Calculations on the removal of one surface atom as SiCl2(g) on Si(110), with one H on each top Si atom, after adsorbing 1.6 HCl per nm² (1.25 nm² cell) with RPBE//r²SCAN+rVV10 (remark: not checked against measurements; a rebuilt layer, which a real surface needn't reach; an upper bound) yield a ΔE_rem (minimum over sites found, any ligands supplied by the surface) of 1.04 eV.